- MgPt5Al2 (I4/mmm): PET-OMat-S (machine-learned potential) minimum optical phonon frequency ω_min at the Γ point (imaginary modes negative) 71.13 cm-1
- MnAlB (C2/m): GGA-PBEsol minimum optical phonon frequency ω_min at the Γ point (imaginary modes negative) 263.4 cm-1
- Ag7Al (P-1): EAM (force field) minimum optical phonon frequency ω_min at the Γ point (imaginary modes negative) 69.75 cm-1
- Fe2Cr3O12 (P21/c), with the lattice vectors of Fe2Se3O12: GGA-PBEsol minimum optical phonon frequency ω_min at the Γ point (imaginary modes negative) 55.81 cm-1
- IrNi3Cu4 (Cmm2): MACE-MPA-0 (machine-learned potential) minimum optical phonon frequency ω_min at the Γ point (imaginary modes negative) 93.07 cm-1
- Mn4CuTe8 (F-43m): PET-OMat-S (machine-learned potential) minimum optical phonon frequency ω_min at the Γ point (imaginary modes negative) 53.50 cm-1
- Mg3Zn3S4Te2 (P3m1): PET-OMat-S (machine-learned potential) minimum optical phonon frequency ω_min at the Γ point (imaginary modes negative) 26.46 cm-1
- La3NbO7 (Pnma), (100)-plane biaxial strain: +2.4%, cell clamped out of plane: r²SCAN minimum optical phonon frequency ω_min at the Γ point (imaginary modes negative) 53.68 cm-1, average ε∞ 4.494, long-wavelength refractive index n∞ averaged over polarisation directions 2.120
- TiPdS2 (P-6m2): HSE minimum optical phonon frequency ω_min at the Γ point (imaginary modes negative) 90.81 cm-1
- SrAuSeF (P4/nmm): PET-MAD-S 1.6 (machine-learned potential) minimum optical phonon frequency ω_min at the Γ point (imaginary modes negative) -69.03 cm-1
- RhCoZnAl (F-43m): vdW-DF3-opt1 minimum optical phonon frequency ω_min at the Γ point (imaginary modes negative) 206.5 cm-1
- Zr6CSn (R-3): GGA-PBEsol minimum optical phonon frequency ω_min at the Γ point (imaginary modes negative) 69.96 cm-1